First-principles data

Calculations on a Zn atom (bonded to 4 O; to 5 O without the defect; 3.11 Å from the defect) at interstitial H (charge -1; as a hydroxyl; nearest metals In at 2.5 Å, In at 2.5 Å, In at 2.7 Å, Zn at 2.8 Å and In at 2.9 Å) in amorphous oxide of In and Zn in the atomic ratio 1:1 with DFT-r2SCAN (remark: not checked against measurements; a learned potential made the glass; it may ionize in a larger cell; metals trap two of the electrons, and in HSE06 such forms are almost never as stable as charge +1; without the cell's charged background, about 0.2 eV higher per unit of positive charge; with the core hole its sign may differ) yield an initial-state Zn 1s core-level shift (CLS) from the mean Zn binding energy in the defect-free film of -0.02 eV and an initial-state ΔBE(Zn 1s) vs. the same atom without the defect of 0.24 eV.
With DFT-r2SCAN, we obtain for a Zn atom (bonded to 4 O; 2.84 Å from the defect) at an O vacancy holding one H (charge +1; as H on metal; the missing O was bonded to 1 In, 2 Ga and 1 Zn; nearest metals Ga at 1.8 Å, Zn at 2.2 Å, In at 2.4 Å, Ga at 3.1 Å and Zn at 3.5 Å) in a-In–Ga–Zn–O with cation ratio In:Ga:Zn = 2:3:1 (remark: not checked against measurements; a learned potential made the glass; includes a lasting rearrangement of the glass; without the cell's charged background, about 0.2 eV higher per unit of positive charge; with the core hole its sign may differ) an initial-state Zn 1s core-level shift (CLS) from the mean Zn binding energy in the defect-free film of -0.08 eV and an initial-state ΔBE(Zn 1s) vs. the same atom without the defect of 0.09 eV.